When the isolated neutral Cu–Hg diatomic system (lowest electronic state found, relative to the separate atoms) is calculated with scalar-relativistic ωB97M-V (remark: not checked against measurements), the interaction energy (2.4 Å apart) is -0.286 eV.